Task: estimate the r2SCAN result for Ta5NiRu6 in Immm.
Answer: tantalum 5d occupation number per atom 3.7, occupied Ta 5d band center relative to the Fermi level -3.72 eV, nickel 3d occupation number per atom 8.8, occupied Ni 3d band center relative to the Fermi level -1.63 eV, ruthenium 4d occupation number per atom 7.3 and occupied Ru 4d band center relative to the Fermi level -3.44 eV